Simulation summary

1. Ba3Sr3Pb2SbGe3 in C2, monoclinic, -1% equibiaxial strain in (010): SevenNet-l3i5 (machine-learned potential) E_strained − E_unstrained 1.049 meV/atom, average in-plane stress (tensile positive) -0.479 GPa
2. Ag4WO5 in I4/m, tetragonal, +2% equibiaxial strain in (001): r2SCAN E_strained − E_unstrained 3.304 meV/atom, average in-plane stress (tensile positive) 2.169 GPa